Simulation summary

Within HSE06 on r2SCAN geometries, an In atom (bonded to 5 O and 1 H; to 5 O without the defect; 2.07 Å from the defect) at an O vacancy holding one H (charge +1; as H on metal; the missing O was bonded to 3 In and 1 Ga; nearest metals Ga at 1.9 Å, In at 2.2 Å, In at 2.4 Å, In at 2.6 Å and Zn at 3.3 Å) in low-density amorphous InGaZnO4 (5.53 g/cm³) (remark: such values missed their lab check, which had only other elements; a learned potential made the glass; includes a lasting rearrangement of the glass; the sign means little, as η is near 1) is found to have a quadrupole coupling C_Q of ¹¹⁵In of -262 MHz.
An In atom (bonded to 6 O at 2.07 to 2.31 Å) in amorphous indium zinc oxide with an atomic In:Zn ratio of 5:1 (quenched, defect-free, sample ID 1) was studied in HSE06 on r2SCAN geometries (remark: such values missed their lab check, which had only other elements; a learned potential made the glass), where its quadrupole coupling C_Q of ¹¹⁵In equals 101 MHz.
An In atom (bonded to 6 O; 3.68 Å from the defect) at interstitial H (charge -1; as H on metal; nearest metals Zn at 1.7 Å, In at 1.9 Å, Zn at 2.5 Å, Zn at 3.2 Å and In at 3.3 Å) in amorphous indium zinc oxide with an atomic In:Zn ratio of 1:1 was studied in HSE06 on r2SCAN geometries (remark: such values missed their lab check, which had only other elements; a learned potential made the glass; usually not the lowest form at this charge; the sign means little, as η is near 1), where its quadrupole coupling C_Q of ¹¹⁵In equals -225 MHz.